Computed values

In3Ni2 [P-3m1], Ta on the Ni site (Ta_Ni), 1 out of 12 by r²SCAN+rVV10 => density of electronic states g(E) within roughly 0.4 eV on either side of the Fermi level 0.384 states/eV per atom